Within r2SCAN+rVV10, manganese-site gallium in H4FeMnO4 (space group P2/m, monoclinic) (1/4 substitution) (remark: not the ground state) is found to have a total magnetic moment per cell of 30.07 Bohr magnetons and a max. atomic spin moment m_s of 4.262 Bohr magnetons.

Within optB88-vdW, Pt6GeGaSi (space group P-6, hexagonal) (remark: doubtful: the cell and its end members may not have kept one structure) is found to have a mixing energy relative to Pt6GeSi2 and Pt6GeGa2 in the P-6 structure of -11.55 meV atom⁻¹.